## bare TiN(100), tricarbonyl(trimethylenemethane)ruthenium adsorbed on a full inhibitor layer of butanethiol (bound by BuSH → C4H9S* + ½ H2; 5.6 per nm²), less one molecule per cell,, 1.78 nm² cell
r²SCAN+rVV10 results
remark: not checked against measurements; the reference layer relaxed to a lower form
non-dissociative adsorption energy (negative if bound): -0.45 eV

## Si(100)-(2×1) with one Si–OH and one Si–H per dimer and all Si–OH sites along the same edge of the row, bis(ethylcyclopentadienyl)ruthenium adsorbed on a full inhibitor layer of (dimethylamino)trimethylsilane (bound by SiMe3(NMe2) + H* → SiC3H9* + C2H7N; 3.4 per nm²), less one molecule per cell,, simulation cell cross-section 1.18 nm²
r²SCAN+rVV10 results
remark: not checked against measurements
non-dissociative adsorption energy (negative if bound): -0.93 eV

## bare Co(0001) surface, MoO2Cl2 adsorbed on a full inhibitor layer of acetic acid (bound by AcOH → C2H3O2* + ½ H2; 6.8 per nm²), less one molecule per cell,, simulation cell cross-section 1.47 nm²
rev-vdW-DF2//r²SCAN+rVV10 results
remark: not checked against measurements; the inhibitors move aside, over an unknown barrier
non-dissociative adsorption energy (negative if bound): -1.24 eV

## amorphous SiO2 with 4.1 OH per nm², bis(2,4-dimethylpentadienyl)ruthenium adsorbed on a full inhibitor layer of acetic acid (bound by AcOH + OH* → C2H3O2* + H2O; 3.4 per nm²), less one molecule per cell,, 1.45 nm² cell
rev-vdW-DF2//r²SCAN+rVV10 results
remark: not checked against measurements; one patch of a glass that a learned potential made; the slab has a lower form
non-dissociative adsorption energy (negative if bound): -0.71 eV

## a-Si₃N₄ slab terminated by NH₂ (4.3 nm⁻²) and NH (4.3 nm⁻²), methoxo(methyl)bis(methylcyclopentadienyl)hafnium adsorbed, simulation cell cross-section 1.16 nm²
ωB97M-V//r²SCAN+rVV10 results
remark: not checked against measurements; one patch of a glass that a learned potential made; the slab has a lower form
non-dissociative adsorption energy (negative if bound): -1.17 eV

## a-HfO₂ with an OH site density of 6.7 sites/nm², (cyclopentadienyl)tris(dimethylamido)hafnium adsorbed on a full inhibitor layer of HCOOH (bound by HCOOH + OH* → CHO2* + H2O; 6.7 per nm²), less one molecule per cell,, simulation cell cross-section 1.19 nm²
optB88-vdW//r²SCAN+rVV10 results
remark: not checked against measurements; one patch of a glass that a learned potential made
non-dissociative adsorption energy (negative if bound): -1.25 eV

## bare Ru(0001) surface, tetrakis(dimethylamido)hafnium adsorbed on a full inhibitor layer of CF3COOH (bound by CF3COOH → C2O2F3* + ½ H2; 6.3 per nm²), simulation cell cross-section 1.57 nm²
r²SCAN+rVV10 results
remark: not checked against measurements; the adsorbed precursor is ionized, so this holds only at about one per cell
non-dissociative adsorption energy (negative if bound): -0.95 eV

## a-Al₂O₃ with an OH site density of 7.2 sites/nm², MoCl5 adsorbed on a full inhibitor layer of phenol (bound by phenol + OH* → C6H5O* + H2O; 3.6 per nm²), less one molecule per cell,, simulation cell cross-section 1.11 nm²
rev-vdW-DF2//r²SCAN+rVV10 results
remark: not checked against measurements; one patch of a glass that a learned potential made; the slab has a lower form
non-dissociative adsorption energy (negative if bound): -1.10 eV

## Cu₂O(100) with 5.6 bridging OH per 100 Å² (model for the native oxide on copper), bis(ethylcyclopentadienyl)ruthenium adsorbed on a full inhibitor layer of ethanol (bound by EtOH + OH* → C2H5O* + H2O; 5.6 per nm²), simulation cell cross-section 1.43 nm²
rev-vdW-DF2//r²SCAN+rVV10 results
remark: not checked against measurements
non-dissociative adsorption energy (negative if bound): -0.49 eV

## amorphous TiO2 with 4.1 OH per nm², MoCl5 adsorbed on a full inhibitor layer of 3-hexyne (bound by hexyne + H* → C6H11*; 2.7 per nm²), 1.46 nm² cell
optB88-vdW//r²SCAN+rVV10 results
remark: not checked against measurements; one patch of a glass that a learned potential made
non-dissociative adsorption energy (negative if bound): -1.00 eV

## a-Ta₂O₅ with an OH site density of 4.7 sites/nm², H2O adsorbed on a full inhibitor layer of aniline (bound by aniline + OH* → C6H6N* + H2O; 3.9 per nm²), simulation cell cross-section 1.27 nm²
HSE06-D3(BJ)//r²SCAN+rVV10 results
remark: r2SCAN+rVV10 missed its lab check on layers' densities and losses; one patch of a glass that a learned potential made; the slab has a lower form
non-dissociative adsorption energy (negative if bound): -0.78 eV

## bare Cu(111) surface, HfI4 adsorbed on a full inhibitor layer of 3-hexyne (bound by hexyne → C6H9* + ½ H2; 2.7 per nm²), less one molecule per cell,, simulation cell cross-section 1.48 nm²
rev-vdW-DF2//r²SCAN+rVV10 results
remark: not checked against measurements; the inhibitors move aside, over an unknown barrier
non-dissociative adsorption energy (negative if bound): -2.18 eV

## bare W(110) surface, tricarbonyl(trimethylenemethane)ruthenium adsorbed on a full inhibitor layer of acetic acid (bound by AcOH → C2H3O2* + ½ H2; 7.4 per nm²), simulation cell cross-section 1.48 nm²
optB88-vdW//r²SCAN+rVV10 results
remark: not checked against measurements
non-dissociative adsorption energy (negative if bound): -0.48 eV

## bare Mo(110) surface, (tert-butylimido)tris(dimethylamido)tantalum adsorbed, simulation cell cross-section 1.12 nm²
rev-vdW-DF2//r²SCAN+rVV10 results
remark: this method missed its lab check on desorption
non-dissociative adsorption energy (negative if bound): -3.64 eV

## hydroxylated monoclinic ZrO₂(1̄11) facet bearing 4.5 bridging OH groups per square nanometer, trimethoxy(propyl)silane adsorbed, simulation cell cross-section 1.33 nm²
optB88-vdW//r²SCAN+rVV10 results
remark: not checked against measurements; includes a rearrangement of the surface
non-dissociative adsorption energy (negative if bound): -2.02 eV